Simulation summary

Calculations on RuMg2H6 (Fm-3m) (at p = 3 GPa) with MS2 yield a volume of 7.7 Å³/atom. Calculations on CrZrN2 (P-6) with TPSS yield a density of states within about 0.4 eV of the Fermi level of 0.482 states/eV per atom. Calculations on MgScS2 (R-3m) with DFT-LDA yield an energy of formation of -1.79 eV/atom. Calculations on stannite-type SnHgCu2S4 with PBEsol+D3(BJ) yield a volume of 20.6 Å³/atom.